Calculated properties

r2SCAN run on orthorhombic silver magnesium platinum oxide AgMgPtO4 in Imma finished: transport spin polarization for the optimal current direction = 0.0 %, maximum altermagnetic spin splitting = 0.00 eV, average altermagnetic spin splitting = 0.000 eV, altermagnetic (AM) stabilisation energy ΔE = min(E_non-AM) − min(EAM) = -47.3 meV per magnetic atom